DFT results

With HISS, we obtain for O on N's site next to a vacancy of Ga in wurtzite GaN [P63mc] (net spin 1 μB at charge -1 and 0 μB at charge -2) (remark: from an extrapolated curve; such barriers missed their lab check, and real ones can be far lower) a classical capture barrier from the configuration-coordinate curves (hole capture at charge -2) of 1.00 eV.
With HSE06, we obtain for a S_{O} center in ordered Hf₀.₅Zr₀.₅O₂ [Pc] (O position, neighbour shell 2 Hf + 1 Zr averaging 2.11 Å, spin moment 1 μB at q = +1, 0 μB at q = 0) (remark: one charge is never the lowest (negative U); the host also self-traps holes; such barriers missed their lab check, and real ones can be far lower) a classical capture barrier from the configuration-coordinate curves (hole capture at charge 0) of 0.13 eV and a Marcus capture barrier (hole capture at charge 0) of 0.08 eV.